diamond-cubic germanium, point defect Si_i, charge state q = 0
functional: r2SCAN + T-matrix and Boltzmann transport
remark: this method missed its lab check
threshold defect concentration (lowering the lattice thermal conductivity at 300 K by 10%): 5.5e+18 cm⁻³
threshold defect concentration (lowering the lattice thermal conductivity at 300 K by 50%): 9.7e+19 cm⁻³

m-HfO2 (space group P21/c) with substitutional La at 3.12% and Sc at 3.12% of cation sites plus charge-compensating vacancies at 1.56% of O sites, zero pressure, one Hf30LaScO63 SQS
functional: r2SCAN+rVV10
monoclinic angle: 99.1 degrees
volume per cation site: 34.50 Å³

Al interstitial in hydrogenated amorphous silicon nitride (a-SiN:H, 20 at.% H), charge state +1, E_F at midgap, averaged over the lowest-energy site of each cell
functional: HSE06 on r2SCAN geometries
remark: not checked against measurements; the glass is a bond-switching model; the guest binds to a flaw of the glass in some cells
solution energy (against a free Al atom): -4.18 eV

cubic zinc monoselenide, point defect Ru_Zn
functional: HSE
emission width at 300 K (electron capture at charge +1): 0.33 eV

pair of neutral Mn and Tc atoms in vacuum, lowest-energy state found, zero impact parameter, as a function of c.m. collision energy
functional: scalar-relativistic LDA
remark: not checked against measurements
distance of closest approach (at 1 eV): 1.460 Å
distance of closest approach (at 3 eV): 1.420 Å
distance of closest approach (at 10 eV): 1.326 Å
distance of closest approach (at 30 eV): 1.188 Å
distance of closest approach (at 100 eV): 0.987 Å
distance of closest approach (at 300 eV): 0.792 Å

amorphous SiO2 surface bearing 4.1 OH groups per nm², reaction Ru(acac)2(CO)2 → Ru(acac)2(CO)* + CO (Ru(acac)2(CO)2 = bis(acetylacetonato)dicarbonylruthenium) at a full inhibitor layer of (dimethylamino)trimethylsilane (bound by SiMe3(NMe2) + H* → SiC3H9* + C2H7N; 2.8 per nm²), less one molecule per cell,, 1.45 nm² supercell, gas pressure 10 Pa
functional: transition-state theory on rev-vdW-DF2//r2SCAN+rVV10
remark: not checked against measurements; an unconfirmed saddle; crowded by its periodic images; one patch of a glass that a learned potential made; the slab has a lower form; with estimated vibrations
log10 of the net rate per site in s⁻¹, ignoring competing reactions (150 °C): -22.5
log10 of the net rate per site in s⁻¹, ignoring competing reactions (250 °C): -18.9
log10 of the net rate per site in s⁻¹, ignoring competing reactions (350 °C): -16.5

bare Ru(0001) surface, reaction RuO4 → RuO3* + O* at a full inhibitor layer of 1,3-dimethylimidazol-2-ylidene (bound by IMe → C5H7N2* + ½ H2; 3.8 per nm²), less one molecule per cell,, surface cell area 1.57 nm²
functional: optB88-vdW//r2SCAN+rVV10
remark: not checked against measurements; from a constrained structure, not a true saddle; its electronic state is in doubt
transition-state energy (relative to the separated reactants): -4.54 eV
shift of the transition-state energy by the inhibitor (inhibited less uninhibited surface, each at its best site): 0.02 eV

bilayer of WSSe (Se-W-S from the bottom) on WSe2 sliding from AbA BaB to AbA CbC stacking, atomic planes listed from the bottom, A/B/C for anions, layers strained to share one in-plane unit cell
functional: r2SCAN+rVV10
remark: not checked against measurements
interlayer binding energy (in AbA BaB stacking): 22.06 meV/Å²
sliding barrier (out of AbA BaB stacking): 27.07 meV per unit cell
sliding barrier per area (out of AbA BaB stacking): 2.927 meV/Å²
sliding barrier (out of AbA CbC stacking): 2.57 meV per unit cell
peak interlayer shear stress (out of AbA BaB stacking): 597 MPa

gaseous WO2(OH)2⁺, doublet, cation of: dihydroxodioxotungsten
functional: ωB97X-D3(BJ)
highest Hirshfeld spin population on one lone O on the central W: 0.87
Hirshfeld spin population on each hydroxo ligand: 0.00

clean silicon (100) surface with buckled dimers in a p(2×2) arrangement, etch step CH2F2(g) → CH2F (on 1 Si) + F (on 1 Si) (CH2F2 breaking its C-F bond), cell area 1.18 nm²
functional: transition-state theory on RPBE//r2SCAN+rVV10
remark: not checked against measurements
log10 of the rate of crossing the barrier in s⁻¹ (from the gas at 1 Torr, per free site, 25 °C): -7.7
log10 of the rate of crossing the barrier in s⁻¹ (from the gas at 1 Torr, per free site, 250 °C): -3.5
log10 of the rate of crossing the barrier in s⁻¹ (from the gas at 1 Torr, per free site, 600 °C): -1.0

Cu2O(100) with 5.6 bridging OH per nm² (a model of copper's native oxide), reaction [C5H7O2]* + Ru(tmm)(CO)3 → [C5H7O2]Ru(tmm)(CO)2* + CO (Ru(tmm)(CO)3 = tricarbonyl(trimethylenemethane)ruthenium) at a full inhibitor layer of acetylacetone (enol) (bound by Hacac + OH* → C5H7O2* + H2O; 2.8 per nm²), 1.43 nm² cell
functional: HSE06-D3(BJ)//r2SCAN+rVV10
remark: not checked against measurements
reaction energy (from the separated reactants to the adsorbed products): 0.96 eV

the gas-phase dissociation YHCl2 → YCl2 + H
functional: CCSD(T)//ωB97X-D3(BJ)
remark: not checked against measurements
bond dissociation energy at 0 K: 3.02 eV